formula & space group & case & method & remark & result \\
\hline
LuO6SbZr & P312 & - & r²SCAN & doubtful & hole mass (harmonic mean over directions) 2.251 m_e \\
C10H6Cl2N2S2 & P-1 & at 3 GPa & MGGAC & - & hole mass (harmonic mean over directions) 3.841 m_e \\
Ag2HgSiSeTe3 & Cm & - & TASK & - & hole mass (harmonic mean over directions) 0.230 m_e \\
paratellurite (tellurium dioxide) & - & under biaxial strain of +3% in the (001) plane, other dimensions fixed & GGA-PBEsol & - & hole mass (harmonic mean over directions) 2.926 m_e; median energy of the optical transitions 5.451 eV; energy relative to the unstrained cell 6.286 meV/atom; mean in-plane stress, positive in tension 2.440 GPa \\
Ca2MnO6Sb & C2/m & shear strain of +1.2% between the [001] and [010] directions & GGA-PBEsol & not the ground state; doubtful: the gap is so narrow that the bands may be inverted & hole mass (harmonic mean over directions) 1.637 m_e \\
In5Ga3Se7S & P3m1 & - & r²SCAN+D3(BJ) & - & hole mass (harmonic mean over directions) 0.323 m_e \\
C5FeSe5 & C2/c & - & r²SCAN & - & hole mass (harmonic mean over directions) 1.186 m_e \\
boron nitride & P-6m2 & uniaxial strain ∥ [1-100]: +3%, transverse dimensions constant & r²SCAN+rVV10 & doubtful & hole mass (harmonic mean over directions) 1.303 m_e \\
NiPt2Si3Zr3 & P3m1 & in the Ti3Pt2NiSi3 lattice & r²SCAN & - & hole mass (harmonic mean over directions) 1.317 m_e; shear modulus (Hill average) 92.57 GPa; Young's modulus (Hill average) 248.9 GPa; elastic constant C11 386.9 GPa; elastic constant C12 208.2 GPa \\
CsFGeO3Pb & P-6m2 & - & r²SCAN-L & - & hole mass (harmonic mean over directions) 1.135 m_e \\
zinc antimonate & C2/m & P = 5 GPa & GGA-PBEsol & - & hole mass (harmonic mean over directions) 1.294 m_e \\
CaO3Zn2 & P3m1 & - & GGA-PBEsol & doubtful & hole mass (harmonic mean over directions) 1.175 m_e \\
arsenic pentachloride & P63/mmc & in the SbCl5 lattice & LDA & doubtful & hole mass (harmonic mean over directions) 3.429 m_e \\
GeOPt & Pca21 & - & mBJ & - & hole mass (harmonic mean over directions) 1.494 m_e \\
scandium oxyiodide & Pmmn & - & rVV10 & - & hole mass (harmonic mean over directions) 0.901 m_e \\
CsNaBr2 & P4/nmm & +1.5% biaxial strain in the (001) plane, other dimensions held & HSE & doubtful & hole mass (harmonic mean over directions) 1.347 m_e \\